Calculations on the (H_i + O_i) complex in Si (charge +1, Cs symmetry, local vibrational mode: the 3rd highest of 4, shared by the defect's O and H) with DFT-r2SCAN yield a harmonic wavenumber shift Δν on substituting ¹⁸O for ¹⁶O at the defect's oxygen site of -38.3 cm-1 and a ²⁸Si→³⁰Si isotope shift of the harmonic frequency for one Si atom 1.58 Å from the defect's H of -5.3 cm-1. Calculations on the (Si_Hf + Sn_Hf) complex in baddeleyite-type HfO2 (charge -2, C1 symmetry, local vibrational mode: the 2nd highest of 3) with DFT-r2SCAN (remark: its lab check passed, but had no case like this; the structure may be metastable in r2SCAN) yield an isotopic shift Δν in the harmonic approximation (³⁰Si relative to ²⁸Si at the Si atom of the defect) of -7.7 cm-1. Calculations on N_Ga in GaN (charge +2, Cs symmetry, local vibrational mode: the 3rd highest of 7) with DFT-r2SCAN yield a harmonic ¹⁴N → ¹⁵N isotope shift for the defect N atom of -4.3 cm-1. With DFT-r2SCAN, we obtain for Mg on Si's site next to Mg on Si's site in 4H-SiC (space group P63mc) (4H polytype, charge -1, C1 but nearly Cs symmetry, local vibrational mode: the 2nd highest of 3, mostly of atoms other than the defect's Mg, in a phonon gap) (remark: its lab check passed, but had no case like this; the ground state's spin is unsure; a nearby empty level may soften the modes too much) a ²⁴Mg → ²⁶Mg isotope shift of the harmonic frequency (defect Mg atom substituted) of -1.3 cm-1 and a Δν_harm (¹²C→¹³C, one C at 2.09 Å from defect Mg) of -16.6 cm-1. Calculations on Si_i in quartz (O2Si) (space group P3_221, No. 154) (charge +2, C1 symmetry, local vibrational mode: the 3rd highest of 3 found about its light atoms, mostly of atoms other than the defect's Si, in a phonon gap) with DFT-r2SCAN (remark: its lab check passed, but had no case like this; further local modes may be missing) yield a harmonic isotopic shift on replacing ¹⁶O with ¹⁸O at a site 2.00 Å from the defect's Si of -29.3 cm-1. With DFT-r2SCAN, we obtain for N_i in beta-N4Si3 (charge 0, C1 but nearly Cs symmetry, local vibrational mode: the highest of 2, mainly a stretch of N-N) a harmonic ¹⁴N → ¹⁵N isotope shift for the defect N atom of -26.0 cm-1 and a harmonic mode shift Δν on ¹⁵N labelling of one ¹⁴N site 1.32 Å away from the defect N of -23.4 cm-1. Calculations on the (C_Al + N_O) complex in corundum (Al2O3) (charge -2, C1 symmetry, local vibrational mode: the only one, mainly a stretch of C-N) with DFT-r2SCAN (remark: its lab check passed, but had no case like this) yield a harmonic ¹⁴N → ¹⁵N isotope shift for the defect N atom of -29.7 cm-1 and a ¹²C→¹³C isotope shift of the harmonic frequency for the defect's C atom of -34.1 cm-1. With DFT-r2SCAN, we obtain for C_O in bixbyite In2O3 (space group Ia-3, No. 206) (charge +2, C1 symmetry, local vibrational mode: the 3rd highest of 3) (remark: its lab check passed, but had no case like this) a ¹²C→¹³C isotope shift of the harmonic frequency for the defect's C atom of -6.5 cm-1.